Computed values

optB88-vdW//rev-vdW-DF2 run on CH_ads + O_ads → OH_ads + C_ads on the (110) surface of molybdenum (remark: the same calculation in rev-vdW-DF2 missed its lab check) finished: activation barrier from reactants adsorbed at infinite separation = 2.10 eV
rev-vdW-DF2 run on the reaction RuCl2(CO)3* + Al* → RuCl(CO)3* + AlCl* on Al-terminated RuAl(100) (remark: this method missed its lab check; a lower minimum lies just before the saddle; the top lies below the separated reactants or products) finished: activation barrier from reactants adsorbed at infinite separation = -0.10 eV
optB88-vdW//rev-vdW-DF2 run on Al(N(CH3)2)2* + TiI4* → Al(N(CH3)2)2I* + TiI3* on the Al-terminated Al3Ti(110) surface (remark: the same calculation in rev-vdW-DF2 missed its lab check; the saddle is only one stage's, and another may be higher; DFT didn't follow the whole path) finished: activation barrier from reactants adsorbed at infinite separation = 0.15 eV
RPBE//rev-vdW-DF2 run on the reaction Si3H8* + Br* → SiH3SiH2SiH2* + HBr* on Si-terminated TiSi(210) (axes b < c < a) (remark: an adsorbate has partly split; a lower path, on which other bonds change too, may exist) finished: activation barrier from reactants adsorbed at infinite separation = 1.61 eV
optB88-vdW//rev-vdW-DF2 run on reaction Ru(PhEt)(chd)* + O* → Ru(cyclo[C(CH2CH2)CHCHCHCHCH])(chd)* + OH* on Ru(10-15), PhEt: ethylbenzene, chd: 1,3-cyclohexadiene (remark: the same calculation in rev-vdW-DF2 missed its lab check; a bond is so stretched that an adsorbate may be little more than its pieces; the barrier may be far too high, as the path may not begin at the reactant's lowest pose) finished: activation barrier from reactants adsorbed at infinite separation = 1.95 eV
r²SCAN+rVV10//rev-vdW-DF2 run on *WBr2 + *H → *WBr + *HBr on W(110) (remark: the same calculation in rev-vdW-DF2 missed its lab check; probably too high; only an estimate, as no saddle converged) finished: activation barrier from reactants adsorbed at infinite separation = 3.29 eV
RPBE//rev-vdW-DF2 run on reaction Rh(cod)(Cp)* + O* → Rh(cod)* + cyclo[CH(O)CHCHCHCH]* on Rh(111) precovered with 7.6 O per nm², 1.57 nm² cell, cod: 1,5-cyclooctadiene (remark: the layer rearranges into a higher form than its reference, and a lower one may exist; the barrier may be too high, as the path starts above the reactants' lowest state; the search may have missed a lower arrangement of the layer; the barrier may be too low, as DFT didn't follow the whole path; the path may rise further; only an estimate, as no saddle converged) finished: activation barrier from reactants adsorbed at infinite separation = 3.15 eV
r²SCAN+rVV10//rev-vdW-DF2 run on cyclo[CCH2CH2CHCH(O)CH2CH2CH]* + O* → cyclo[CCCH2CH2CH(O)CHCH2CH2]* + OH* on Ir(211) (remark: the same calculation in rev-vdW-DF2 missed its lab check) finished: activation barrier from reactants adsorbed at infinite separation = 1.80 eV
optB88-vdW//rev-vdW-DF2 run on the reaction IrCp(CO)2* + H* → Ir(CO)2* + CpH* on Si-terminated IrSi(011) (axes b < a < c) (remark: the same calculation in rev-vdW-DF2 missed its lab check; the saddle is only one stage's, and another may be higher; DFT didn't follow the whole path; an earlier saddle may be higher) finished: activation barrier from reactants adsorbed at infinite separation = 1.02 eV
optB88-vdW//rev-vdW-DF2 run on reaction of adsorbed N,N'-diisopropylacetamidinate with adsorbed CH3CH2OH to give adsorbed N,N'-diisopropylacetamidine and adsorbed CH3CH2O on Co(0001), HiPr-amd: N,N'-diisopropylacetamidine, iPr-amd: N,N'-diisopropylacetamidinate (remark: the same calculation in rev-vdW-DF2 missed its lab check) finished: activation barrier from reactants adsorbed at infinite separation = 0.16 eV
optB88-vdW//rev-vdW-DF2 run on the reaction MoH* + H* → Mo* + H2* on Mo/N-terminated β-Mo2N(001) (remark: the same calculation in rev-vdW-DF2 missed its lab check; only an estimate, as no saddle converged) finished: activation barrier from reactants adsorbed at infinite separation = 0.99 eV
RPBE//rev-vdW-DF2 run on elementary step Al(CH3)3* + TiCl4* → Al(CH3)3Cl* + TiCl3* on the Al-terminated (110) surface of γ-TiAl (remark: only an estimate, as no saddle converged; further bonds break past the saddle) finished: activation barrier from reactants adsorbed at infinite separation = 1.74 eV